Q: What does r2SCAN with semicore states give for an O atom (bonded to 2 In, 1 Ga and 1 Zn at 1.86 to 2.53 Å) in amorphous InGaZnO₄ with a low mass density of 5.24 g cm⁻³ (quenched sample no. 3, free of defects) (remark: such values missed their lab check; a learned potential made the glass)?
A: The oxygen-17 quadrupolar coupling C_Q is -3.69 MHz.